Simulation summary

At the DFT-PBEsol level, Rb4K2Fe2O5 (Cm) shows a lattice parameter along the a axis of 6.928 angstrom, a lattice parameter b of 11.45 angstrom and a c of 6.830 angstrom.
According to r2SCAN+D3(BJ), Hf2SnS5Se (Cm) has a lattice parameter along the a axis of 13.55 angstrom, a lattice parameter b of 3.660 angstrom, a c of 8.791 angstrom, a mass density of 5.654 g/cm^3, a mean distance to the closest neighbouring atom of 2.553 angstrom and an angle between the a and c axes of the conventional cell of 105.6 deg.